Calculated properties

Compound & Symmetry & Method & Energy offset between the first and second valence bands [eV] \\
\hline
cubic Rb$_{2}$KLuBr$_{6}$ & Fm$\bar{3}$m & r2SCAN+rVV10 & 0.00 \\
monoclinic C$_{11}$H$_{9}$BrN$_{4}$S & Pc & r2SCAN+rVV10 & 0.00 \\
SrAsH & P21/m & r²SCAN & 0.00 \\
monoclinic Sr$_{2}$LaPaO$_{6}$ & P2$_{1}$/c & r²SCAN & 0.00 \\
tetragonal Rb$_{3}$KS$_{2}$ & P$\bar{4}$m2 & r2SCAN+rVV10 & 0.00 \\
BaSbO3 & R-3 & r²SCAN & 2.14 \\
orthorhombic barium peroxide & Cmce & r²SCAN & 0.00 \\
triclinic C$_{15}$H$_{10}$BrClO$_{2}$S & P$\bar{1}$ & r2SCAN+rVV10 & 0.00 \\
orthorhombic Sb$_{2}$SeS$_{2}$ & Pnma & r2SCAN+rVV10 & 0.00 \\
orthorhombic Ba$_{3}$GeO & Imma & r2SCAN+rVV10 & 0.06 \\
trigonal Ba$_{3}$MgSi$_{2}$O$_{8}$ & P$\bar{3}$ & r²SCAN & 0.00 \\
double perovskite Sr$_{2}$LuBiO$_{6}$ & - & r²SCAN & 0.00 \\
monoclinic RbKAs$_{2}$S$_{4}$ & C2 & r2SCAN+rVV10 & 0.22 \\
trigonal RaGaSnH & P3m1 & r2SCAN+rVV10 & 0.00 \\
Cs2AgAuBr2Cl4 & I4/mmm & r2SCAN+rVV10 & 0.85 \\
monoclinic NaLi$_{2}$Sb$_{3}$S$_{6}$ & C2/m & r²SCAN & 0.36 \\
rhombohedral Rb$_{2}$Mg(SeO$_{3}$)$_{2}$ & R$\bar{3}$m & r²SCAN & 0.06 \\
triclinic PdSe$_{2}$S$_{4}$Br$_{2}$ & P$\bar{1}$ & r2SCAN+rVV10 & 0.04 \\
tetragonal LaZn$_{2}$PN$_{4}$ & I$\bar{4}$2m & r²SCAN & 0.93 \\
orthorhombic rubidium orthoarsenate & Pnma & r²SCAN & 0.00 \\
orthorhombic magnesium hydride & Pbca & r²SCAN & 0.00 \\
triclinic SrBiVO$_{5}$ & P$\bar{1}$ & r²SCAN & 0.52 \\
CsCaGaS3 & Cmcm & r2SCAN+rVV10 & 0.00 \\
tetragonal LiInSnSe$_{4}$ & I$\bar{4}$ & r2SCAN+rVV10 & 0.03 \\
triclinic C$_{10}$H$_{10}$Cl$_{2}$HgN$_{6}$O$_{2}$ & P$\bar{1}$ & r2SCAN+rVV10 & 0.14 \\
MgHgTe2 & R3m & r2SCAN+rVV10 & 0.00 \\
rhombohedral BaSrNBr & R3m & r2SCAN+rVV10 & 0.01 \\
triclinic KAgSn$_{2}$Br$_{6}$ & P1 & r2SCAN+rVV10 & 0.30 \\
trigonal C$_{4}$H$_{8}$F$_{4}$MoN$_{2}$O$_{4}$Zn & P3$_{1}$21 & r2SCAN+rVV10 & 0.00 \\
orthorhombic K$_{2}$VO$_{2}$F$_{3}$ & Pnma & r²SCAN & 0.00 \\
C9H13ClN2O6 & P21 & r2SCAN+rVV10 & 0.00 \\
Sc3Ga5O12 & Ia-3d & r²SCAN & 0.00 \\